Formula & Space group & Method & ΔHf [eV/atom] \\
\hline
Co2Ni6Cu2H5 & P-3m1 & r2SCAN & 0.03 \\